DFT results

* Ga3AlS4 (space group P21/m): r2SCAN hole mass in the heaviest direction 4.08 mₑ, holes' distance to the next band at their edge 1.03 eV, electrons' least distance to the next band, among the states near their edge 0.00 eV, holes' least distance to the next band, among the states near their edge 0.61 eV
* SnHfS3 (space group #36): r2SCAN+rVV10 hole mass in the heaviest direction 0.93 mₑ, holes' distance to the next band at their edge 0.59 eV, electrons' least distance to the next band, among the states near their edge 0.00 eV, holes' least distance to the next band, among the states near their edge 0.09 eV, distance from the electrons' edge to the other spin's 0.00 eV, distance from the holes' edge to the other spin's 0.00 eV